DFT results

r²SCAN run on low-density non-crystalline InGaZnO₄ (mass density 5.24 g/cm³), O atom (bonded to 2 Ga and 2 Zn; 3.34 Å from the defect) at an O vacancy (charge +2; the missing O was bonded to 2 Ga and 1 Zn; nearest metals Ga at 1.8 Å, Ga at 2.0 Å, Zn at 2.3 Å, Zn at 3.0 Å and Zn at 3.7 Å) (remark: not checked against measurements; a learned potential made the glass; includes a lasting rearrangement of the glass; without the cell's charged background, about 0.2 eV higher per unit of positive charge; with the core hole its sign may differ) finished: initial-state O 1s core-level binding energy shift relative to the O average in the defect-free film = 0.12 eV, initial-state chemical shift of the O 1s XPS binding energy from the same atom's defect-free value = -0.62 eV